DFT results

Q: What does r²SCAN+rVV10 give for YCoC in #131?
A: The width of the photon-energy range with indefinite permittivity is 0.00 eV, the chroma in the L*a*b* color space is 3, the CIE 1976 lightness (L*) is 75, the a* (+ red, − green) is 2, the CIELAB b* is 3 and the lowest principal plasma energy is 2.04 eV.

Task: estimate the r²SCAN+rVV10 result for CaI2 in #60.
Answer: mean atomic volume 40 Å^3/atom

Task: estimate the GGA-PBEsol result for NbPtAu in #59.
Answer: magnetic moment per atom 0.0 μB/atom

Q: What does PBEsol, Reuss's bound at 300 K give for Nd3ThN4 in #221?
A: The PBEsol-calculated K_Reuss at 300 K is 158 GPa.

Task: estimate the GGA-PBEsol result for CsRb2 in P63/mmc.
Answer: electron-phonon resistivity at 300 K 20 μΩ cm

Q: What does vdW-DF-cx give for Ag3AuBr4 in #111?
A: The computed bandgap energy is 0.5 eV.

Q: What does r²SCAN+rVV10 give for Nd2Mg3O2Br8 in P-3m1 (temperature: 300)?
A: The lattice thermal conductivity along the most conductive direction at 300 K (BTE, r2SCAN) is 6.20 W/m-K, the isotopically pure average lattice thermal conductivity at 300 K (r2SCAN, BTE) is 4.35 W/m-K, the Γ_4ph/Γ_total of heat-carrying phonons at 300 K (r2SCAN, BTE) is 8 % and the Λ50 at 300 K (phonon BTE, r2SCAN) is 22.0 nm.

Task: estimate the r²SCAN result for RbSrBiO3 in #143.
Answer: mean atomic volume 21 Å^3/atom

Q: What does r²SCAN with independent particles and HSE06's gap, at long wavelengths give for NaHg2InO4 in C2/m (gap: HSE06, wavelength: 589, thickness: 500)?
A: The static refractive index in the independent-particle approximation is 2.10 and the Δn(ω→0) in the IPA is 0.356.

Q: What does r²SCAN give for CsRaOs4P4 in #123?
A: The D_calc is 9.43 g/cm^3, the decomposition energy (negative if stable) is -10 meV/atom, the E_coh is 5.43 eV per atom and the D(EF) is 0.42 per eV per atom.

Task: estimate the GGA-PBEsol result for SrMgPd in P-62m.
Answer: electron-phonon resistivity at 300 K along the direction of highest conductivity 11.87 μΩ cm, ratio of the largest to the smallest principal resistivity 1.13, phonon-limited electrical resistivity at 77 K from the Ziman formula 2.34 μΩ cm, phonon-limited (1/ρ)(dρ/dT) at T = 300 K 0.35 % per K, Drude scattering time τ at 300 K 25.9 fs and PBEsol plasma energy 3.84 eV

Task: estimate the r²SCAN+rVV10 result for Lu2ScSe4 in Cmmm.
Answer: lowest principal plasma energy 3.18 eV, solar absorptance of a flat surface 67 %, −ε1/ε2 at 633 nm 0.00, optical reflectance for 633 nm light 15 %, light transmittance τv of a layer of thickness 200 nm under daylight illumination 26 % and 633 nm reflectivity contrast between light polarizations 5 points